With r2SCAN on HSE06 geometries, we obtain for a V$_{\mathrm{O}}$-V$_{\mathrm{Sr}}$ pair in tetragonal SrTiO$_3$ (charge +1, spin 1/2, on the O site with 4 Sr and 2 Ti at a mean 2.49 Å, about C1 symmetry, nucleus: Sr with 11 O at 2.58 to 2.82 Å, 2.58 Å from the atom with the most spin) (remark: this charge is never the stable one; some of the distortion may be the host's own) a ⁸⁷Sr QCC (eQV_zz/h) of -24.0 MHz and a net spin within the atom's Voronoi cell of -0.003 electrons.